Simulation summary

Q: What does r²SCAN shifted to the HSE06 gap give for Li2Mg3Si2 in R3m, No. 160?
A: The zero-frequency electronic refractive index is 3.73, the high-frequency dielectric constant is 13.9, the refractive index at a wavelength of 589 nm is 4.74, the zero-frequency electronic birefringence Δn(0) is 0.059, the birefringence at 589 nm is 0.073 and the direct optical absorption onset E_onset at 1 μm⁻¹ is 1.38 eV.

Q: What does r²SCAN shifted to the HSE06 gap give for RbNpF5 in C2/c, No. 15?
A: The zero-frequency electronic refractive index is 1.39, the high-frequency dielectric constant is 1.93, the refractive index at a wavelength of 589 nm is 1.40, the zero-frequency electronic birefringence Δn(0) is 0.042, the birefringence at 589 nm is 0.044 and the Abbe number V_d is 74.

Q: What does r²SCAN+rVV10 shifted to the HSE06 gap give for Mn3PS8 in R-3m, No. 166?
A: The zero-frequency electronic refractive index is 4.51, the high-frequency dielectric constant is 20.3, the refractive index at a wavelength of 589 nm is 3.27, the zero-frequency electronic birefringence Δn(0) is 1.824, the birefringence at 589 nm is 0.397 and the direct optical absorption onset E_onset at 1 μm⁻¹ is 0.42 eV.

Task: estimate the r²SCAN+U+rVV10 shifted to the HSE06 gap result for MnSnGe2Br8 in P-1, No. 2.
Answer: zero-frequency electronic refractive index 2.28, high-frequency dielectric constant 5.21, refractive index at a wavelength of 589 nm 2.44, zero-frequency electronic birefringence Δn(0) 0.057, birefringence at 589 nm 0.076 and Abbe number V_d 9.6

Task: estimate the r²SCAN+rVV10 shifted to the HSE06 gap result for C6H12N5NaO5 in P-1, No. 2.
Answer: zero-frequency electronic refractive index 1.73, high-frequency dielectric constant 2.99, refractive index at a wavelength of 589 nm 1.79, zero-frequency electronic birefringence Δn(0) 0.504, birefringence at 589 nm 0.617 and Abbe number V_d 14

Task: estimate the r²SCAN+rVV10 shifted to the HSE06 gap result for InSbSe in Cm.
Answer: zero-frequency electronic refractive index 2.90, high-frequency dielectric constant 8.39, refractive index at a wavelength of 589 nm 3.43, zero-frequency electronic birefringence Δn(0) 0.186, birefringence at 589 nm 0.415 and direct optical absorption onset E_onset at 1 μm⁻¹ 1.95 eV

Q: What does r²SCAN+U shifted to the HSE06 gap give for LiCoPO4 in C2/c, No. 15?
A: The zero-frequency electronic refractive index is 1.72, the high-frequency dielectric constant is 2.97, the refractive index at a wavelength of 589 nm is 1.74, the zero-frequency electronic birefringence Δn(0) is 0.035, the birefringence at 589 nm is 0.039 and the Abbe number V_d is 59.

Task: estimate the r²SCAN shifted to the HSE06 gap result for Y4Al2O9 in P21/c.
Answer: zero-frequency electronic refractive index 1.81, high-frequency dielectric constant 3.29, refractive index at a wavelength of 589 nm 1.84, zero-frequency electronic birefringence Δn(0) 0.019, birefringence at 589 nm 0.020 and Abbe number V_d 50
In experiments on Y4Al2O9 (phase not stated), the refractive index is 1.76 (sputtered film, middle of transparent range).

Task: estimate the r²SCAN shifted to the HSE06 gap result for SrCaSn2O6 in Pmc21.
Answer: zero-frequency electronic refractive index 1.92, high-frequency dielectric constant 3.70, refractive index at a wavelength of 589 nm 1.96, zero-frequency electronic birefringence Δn(0) 0.009, birefringence at 589 nm 0.009 and Abbe number V_d 33

Q: What does r²SCAN shifted to the HSE06 gap give for Rb2Sr(CO3)2 in R-3m, No. 166?
A: The zero-frequency electronic refractive index is 1.58, the high-frequency dielectric constant is 2.49, the refractive index at a wavelength of 589 nm is 1.59, the zero-frequency electronic birefringence Δn(0) is 0.129, the birefringence at 589 nm is 0.136 and the Abbe number V_d is 66.

Task: estimate the r²SCAN+rVV10 shifted to the HSE06 gap result for PdSe6Br2 in P-1, No. 2.
Answer: zero-frequency electronic refractive index 2.80, high-frequency dielectric constant 7.82, refractive index at a wavelength of 589 nm 3.34, zero-frequency electronic birefringence Δn(0) 0.620, birefringence at 589 nm 0.986 and direct optical absorption onset E_onset at 1 μm⁻¹ 2.00 eV

Task: estimate the r²SCAN shifted to the HSE06 gap result for Gd10S19 in P42/n.
Answer: zero-frequency electronic refractive index 2.86, high-frequency dielectric constant 8.15, refractive index at a wavelength of 589 nm 3.25, zero-frequency electronic birefringence Δn(0) 0.251, birefringence at 589 nm 0.479 and direct optical absorption onset E_onset at 1 μm⁻¹ 2.18 eV

Q: What does r²SCAN+rVV10 shifted to the HSE06 gap give for AgMg2InSe4 in Cm?
A: The zero-frequency electronic refractive index is 2.39, the high-frequency dielectric constant is 5.72, the refractive index at a wavelength of 589 nm is 2.49, the zero-frequency electronic birefringence Δn(0) is 0.063, the birefringence at 589 nm is 0.287 and the direct optical absorption onset E_onset at 1 μm⁻¹ is 1.30 eV.

Q: What does r²SCAN shifted to the HSE06 gap give for stannite-type Cu2FeGeSe4?
A: The zero-frequency electronic refractive index is 3.23, the high-frequency dielectric constant is 10.4, the refractive index at a wavelength of 589 nm is 3.68, the zero-frequency electronic birefringence Δn(0) is 0.064, the birefringence at 589 nm is 0.511 and the direct optical absorption onset E_onset at 1 μm⁻¹ is 1.44 eV.

Task: estimate the r²SCAN+U+rVV10 shifted to the HSE06 gap result for Tl3WI2Br6 in P-1, No. 2.
Answer: zero-frequency electronic refractive index 2.95, high-frequency dielectric constant 8.71, refractive index at a wavelength of 589 nm 2.44, zero-frequency electronic birefringence Δn(0) 1.142, birefringence at 589 nm 0.783 and direct optical absorption onset E_onset at 1 μm⁻¹ 0.46 eV

Q: What does r²SCAN shifted to the HSE06 gap+SOC give for Na2Au2ThTe4 in C2/m, No. 12?
A: The zero-frequency electronic refractive index is 3.17, the high-frequency dielectric constant is 10.1, the refractive index at a wavelength of 589 nm is 3.67, the zero-frequency electronic birefringence Δn(0) is 0.221, the birefringence at 589 nm is 0.167 and the direct optical absorption onset E_onset at 1 μm⁻¹ is 1.05 eV.